Computed values

Ho2Ni2Sn (space group P4/mbm)
functional: r²SCAN
density ρ: 9.79 g/cc
signed distance to the hull of all other phases (positive above): 19 meV per atom
Fermi-level density of states: 0.54 per eV per atom

iron(III) phosphate-II, wavelength: 209
functional: HSE06 with independent particles, at long wavelengths
long-wavelength refractive index (HSE06-IPA): 1.86
long-wavelength birefringence in the independent-particle approximation with HSE06 bands: 0.140
experiment: FePO4 (heterosite, Pnma): refractive index = 1.91 (at 589 nm, greatest principal value, natural mineral, may contain Mn)

GaBa$_{2}$GeP (space group P2$_{1}$/m, no. 11)
functional: strained cells' levels (r2SCAN, without spin-orbit coupling)
deformation potential Ξ of the conduction band: 1.6 eV

MgTe (magnesium telluride) (space group F$\bar{4}$3m, no. 216), temperature: 300
functional: HSE
BTE-calculated κ$_{latt}$ in the direction of easiest heat flow at 300 K (DFT-HSE06): 17.83 W/(m·K)
average lattice thermal conductivity without isotope scattering at 300 K from the Boltzmann transport equation using HSE06: 18.78 W/(m·K)
four-phonon scattering rate normalized to the total rate for heat-carrying phonons at 300 K (BTE at the HSE06 level): 19.0 %
phonon MFP at 50% of cumulative κ$_{L}$ at 300 K from the HSE06 Boltzmann transport equation: 143.4 nm
BTE-calculated a-axis lattice thermal conductivity κ$_{L}$ at T = 300 K at the HSE06 level: 17.83 W/(m·K)
bb component of the lattice thermal conductivity tensor at 300 K (BTE with HSE06 force constants): 17.83 W/(m·K)